crystal & space group & case & theory & remark & result \\
\hline
SnGe2 & Imma & (110) surface, 11.9 Å film, hydrogen-capped & optB88-vdW & doubtful: it includes the strain energy of another functional's geometry & surface energy γ relative to the bulk crystal and gas-phase H₂ 0.497 J m-2 \\
Ca2Ir4ZnGe3 & P-4m2 & neutral Ir vacancy (site 3 of 3), 30-atom cell, from the pure elements & r²SCAN+SOC & doubtful: it includes the strain energy of another functional's geometry & energy of formation 0.85 eV \\